Computed values

monoclinic Li2LaInTe4 (P2/m, No. 10) by mTASK -> directional harmonic mean hole mass ⟨1/mh*⟩⁻¹ 0.534 m₀
In2Ge2ScGaS6 (C2) by TM -> directional harmonic mean hole mass ⟨1/mh*⟩⁻¹ 0.470 m₀